Calculated properties

Within DFT-PBEsol, a substitutional As impurity at the N site (As_N) in ordered Sc1.5Al0.5N (space group P63/mmc, hexagonal) (1 in 16) is found to have a density of states N(E) averaged over approximately E_F ± 0.4 eV of 0.392 states/eV per atom. A substitutional Zr impurity at the Pt site (Zr_Pt) in L12 Pt3V (1 in 24) was studied in DFT-r2SCAN (remark: doubtful: it includes the strain energy of another functional's geometry), where its substitutional energy equals -1.04 eV. TaMoN (space group P4/nmm) was studied in rev-vdW-DF2, where its density of states N(E) averaged over approximately E_F ± 0.4 eV equals 0.281 states/eV per atom. Within r²SCAN+SOC, the (11-20) face of Al2ZnAu2La (space group P-3m1, trigonal) (8.8 Å film) is found to have a vacuum work function of 3.97 eV. The (110) face of Al5TaTi4 (space group P2/m, monoclinic) (7.7 Å film) was studied in r²SCAN+SOC, where its density of states N(E) averaged over approximately E_F ± 0.2 eV equals 0.848 states/eV per atom. A substitutional Sb impurity at the Bi site (Sb_Bi) (3-fold site) in Bi2AsS2 (space group C2/m, monoclinic) (12.5% Sb) was studied in DFT-HSE06, where its cell length a equals 10.94 angstrom, its unit-cell edge length b equals 4.045 angstrom, its lattice constant c equals 12.87 angstrom, its average bond length at the dopant site (3 nearest neighbors) equals 2.621 angstrom and its ΔV/V (per-atom volumes) equals -0.505 %. The (001) face of SnCu4Au4 (space group I4/m, tetragonal) (4.3 Å film) was studied in DFT-r2SCAN (remark: doubtful: it includes the strain energy of another functional's geometry), where its γ_surf equals 0.98 J/m2. Within DFT-HSE06, a (001) film of Ba2CuP2O8 (about 13 Å thick, with Se for the outermost O) (remark: doubtful: the gap is so narrow that the bands may be crossed or inverted) is found to have a theoretical band gap of 0.14 eV. Within DFT-r2SCAN, a neutral B interstitial defect (B_i) in D019 PtCo3 (24-atom cell, from the pure elements) (remark: doubtful: it includes the strain energy of another functional's geometry) is found to have an energy of formation of 1.55 eV. A substitutional Pd impurity at the Au site (Pd_Au) (site 1 of 3) in Au3Pt (space group Pmm2, orthorhombic) (1 in 24) was studied in DFT-r2SCAN, where its density of states N(E) averaged over approximately E_F ± 0.4 eV equals 0.421 states/eV per atom. Within HSE12s+SOC, the (100) face of GaIn4P4Sb (space group Imm2, orthorhombic) (4.2 Å film) is found to have a theoretical band gap of 1.12 eV. A substitutional Ba impurity at the Ca site (Ba_Ca) in titanite-type CaGe2O5 (space group C2/c, monoclinic) (1 in 4) was studied in r²SCANh, where its theoretical widest gap in the density of states around E_F equals 4.057 eV and its theoretical HOMO-LUMO gap equals 4.057 eV. Measurements on undoped ZnGeP2 (chalcopyrite, I-42d) find a band gap of 2.2 eV (298 K). Within DFT-HSE06, a substitutional B impurity at the Ge site (B_Ge) in chalcopyrite-type ZnGeP2 (1 in 8) is found to have a theoretical widest gap in the density of states around E_F of 1.821 eV and a theoretical HOMO-LUMO gap of 0.000 eV. A neutral N vacancy (site 1 of 2) in Ga5AlN2P4 (space group Cm) (36-atom cell, from the pure elements) was studied in DFT-PBEsol, where its energy of formation equals 2.00 eV. RhCo3Ir2 (space group Pmm2, orthorhombic) was studied in DFT-r2SCAN, where its net magnetization equals 1.08 μB per atom. Within vdW-DF3-opt2, the (100) face of Ga2AgAsSe2 (space group I-4m2, tetragonal) (10.0 Å film) (remark: doubtful: it includes the strain energy of another functional's geometry) is found to have a γ_surf of 0.54 J/m2.